| formula | space group | theory | remark | result |
|---|---|---|---|---|
| La2ScAlO6 | P-6m2 | SevenNet-0 (machine-learned potential) | - | formation energy -3.33 eV/atom |
| lanthanum aluminum telluride LaAlTe3 | I-4m2, no. 119 | PBEsol | doubtful | elastic constant C11 74.61 GPa; elastic constant C12 42.91 GPa; elastic constant C13 19.98 GPa; elastic constant C33 93.97 GPa; elastic constant C44 -2.04 GPa |